The (10-11) surface of SrNi3Ge2 (P63/mmc, No. 194) (top layer a half layer of Ni, then Ge) was studied in DFT-r2SCAN, where its work function Φ equals 3.97 eV.
The (100) surface of Pt3Ge2 (Pnma, No. 62) (top layer 2 Pt, then Ge) was studied in DFT-r2SCAN, where its work function Φ equals 4.96 eV.
Within DFT-r2SCAN, the (0001) surface of YbZnIn (P63/mmc) (ending in Yb over ZnIn) is found to have a work function Φ of 2.67 eV.
Within DFT-r2SCAN, the (010) surface of Ti2BN (Cmcm, No. 63) (top layer Ti, then B) is found to have a work function Φ of 3.68 eV.
The (10-11) surface of Mg3Ir (P63cm, No. 185) (top layer a half layer of Ir, then MgIr) was studied in DFT-r2SCAN, where its work function Φ equals 3.91 eV.
The (111) surface of Cr3Co (Pm-3n, No. 223) (top layer 3 Cr, then Co) was studied in DFT-r2SCAN, where its work function Φ equals 3.94 eV.
The (11-21) surface of Sm2Zn6Ge3 (P-62m, No. 189) (top layer 4 Zn, then Zn) was studied in DFT-r2SCAN, where its work function Φ equals 3.91 eV.
The (110) surface of BaLaRh4 (F-43m, No. 216) (top layer 2 Rh, then BaLaRh2) was studied in DFT-r2SCAN, where its work function Φ equals 2.98 eV.
The (011) surface of ErCoC2 (Amm2) (ending in half a plane of Er over C) was studied in DFT-r2SCAN, where its work function Φ equals 2.58 eV.
The (10-11) surface of LiRh (P-6m2, No. 187) (top layer Rh, then Li) was studied in DFT-r2SCAN, where its work function Φ equals 4.21 eV.
The (001) surface of Hg2Ge2As3P (C2, No. 5) (top layer As, then Hg) was studied in r2SCAN+rVV10, where its work function Φ equals 4.62 eV.
Within DFT-r2SCAN, the (001) surface of BaNb7O9 (P4/mmm, No. 123) (top layer BaO, then 2 O) is found to have a work function Φ of 1.13 eV.